First-principles data

1. Hf₂SnTe₂ (R-3m): r2SCAN+rVV10, from the Fermi surface average Drude plasma frequency 3.51 eV
2. ZnGa (R-3m): r2SCAN+rVV10, from the Fermi surface average Drude plasma frequency 10.71 eV
3. CuZr₃Te₆ (P2₁/m): PBEsol, from the Fermi surface average Drude plasma frequency 1.69 eV
4. Ni₆HgIn₅ (Pmm2): r2SCAN+rVV10, from the Fermi surface average Drude plasma frequency 4.70 eV
5. Nb₂V₃Ga (Amm2): r2SCAN, from the Fermi surface average Drude plasma frequency 2.26 eV
6. YAg (Cmcm): r2SCAN+rVV10, from the Fermi surface average Drude plasma frequency 3.60 eV
7. Ta₆Cu₄Ga₃ (Pnma): r2SCAN, from the Fermi surface average Drude plasma frequency 1.59 eV
8. RaSn₃ (P6₃/mmc): r2SCAN, from the Fermi surface average Drude plasma frequency 5.04 eV